{"compound": "yttrium palladium germanide Y2PdGe", "space_group": "P21/m, monoclinic", "system": "(001) facet, t_film = 14.5 Å", "method": "r²SCAN+SOC", "density of states within about 0.2 eV of the Fermi level [states/eV per atom]": 0.323}
{"compound": "TaMoS2Se2", "space_group": "P2/m, monoclinic", "system": "two-dimensional structure, 1-layer-thick film", "method": "LDA", "density of states within about 0.2 eV of the Fermi level [states/eV per atom]": 0.553}